First-principles data

## double perovskite Ba₂NiMoO₆
r²SCAN+U results
nearest neighbours (Mo–O): 1.93 Å
nearest neighbours (Ni–O): 2.11 Å
nearest neighbours (Ba–O): 2.85 Å

## monoclinic Ca(N₂H₄)₂(BH₄)₂ [C2/m]
r²SCAN+rVV10 results
nearest neighbours (N–H): 1.02 Å
nearest neighbours (B–H): 1.22 Å
nearest neighbours (Ca–H): 2.35 Å

## CuAu2F8 [P21/c]
r²SCAN+U results
nearest neighbours (Au–F): 1.90 Å
nearest neighbours (Cu–F): 1.92 Å

## monoclinic Tl₂PbPuBr₈ [P2/m]
r²SCAN+rVV10 results
nearest neighbours (Pu–Br): 2.72 Å
nearest neighbours (Pb–Br): 2.97 Å
nearest neighbours (Tl–Br): 3.11 Å

## trigonal Pt₃Ag₂ [P3̄m1]
DFT (r2SCAN) results
nearest neighbours (Ag–Ag): 2.77 Å
nearest neighbours (Pt–Pt): 2.77 Å

## orthorhombic Zr₂ZnSi [Amm2]
DFT (r2SCAN) results
nearest neighbours (Zn–Si): 2.44 Å
nearest neighbours (Zr–Si): 2.78 Å
nearest neighbours (Zr–Zn): 2.79 Å

## orthorhombic La₃CuZn [Cmcm]
DFT (r2SCAN) results
nearest neighbours (La–Cu): 3.15 Å
nearest neighbours (La–Zn): 3.15 Å

## tetragonal BaSr₂Ca₆ [P4₂/mnm]
DFT (r2SCAN) results
nearest neighbours (Ca–Ca): 3.87 Å
nearest neighbours (Sr–Ca): 3.99 Å
nearest neighbours (Ba–Sr): 4.15 Å